* orthorhombic Ca₂CdBiP (Cmc2₁): r2SCAN+rVV10 mean electron effective mass 0.17 m_e
* monoclinic NpBrCl₂ (Cc): r2SCAN+rVV10 mean electron effective mass 17.00 m_e